First-principles data

With r2SCAN meta-GGA, we obtain for P on the Si site adjacent to N in an interstitial position in 4H-SiC in #186 (4H polytype, charge +1, C1 symmetry, local vibrational mode: the highest of 4, mainly a stretch of C-N) a fractional contribution to the mode kinetic energy from a C neighbour 1.36 Å away from the N of the defect of 0.53, a fraction of the mode's kinetic energy localized on the defect's N atom of 0.47 and an angle between the c axis and the displacement of the defect N atom of 55 degrees.
Calculations on antipolar orthorhombic (Pbca) Hf0.5Zr0.5O2 with Tb on 18.8% of the cation sites and compensating vacancies on 4.69% of the O sites (stress-free, one quasi-random Hf13Zr13Tb6O61 cell) with r2SCAN meta-GGA (remark: not checked against measurements; the antipolar phase is strongly distorted; a more distorted form of the stress-free antipolar phase is lower) yield a shortest cell edge in the pseudocubic setting of 5.129 angstrom, an intermediate pseudo-cubic cell parameter of 5.157 angstrom and a longest cell edge in the pseudocubic setting of 5.244 angstrom.
Calculations on layered hexagonal AlN co-doped with 16.7 cat% Ca and 16.7 cat% Si, held flat (clamped to the wurtzite phase's (0001) plane at -2% biaxial strain, one quasi-random Al32Ca8Si8N48 cell) with DFT-LDA (remark: not checked against measurements) yield a film energy relative to the wurtzite-type film of 553.8 meV per formula unit.
With rev-vdW-DF2//r²SCAN+rVV10, we obtain for acetic acid adsorbed on fluorinated bixbyite Y2O3(111), with 9.3 F per nm² (coverage 0.52 per nm², reacted: split into C2H3O2 (on Y) and H (on O), 1 O-H bond opened) (remark: not checked against measurements; one of several forms of this termination; other products may be lower) an energy of reactive adsorption from the gas phase, negative for exothermic adsorption of -1.41 eV.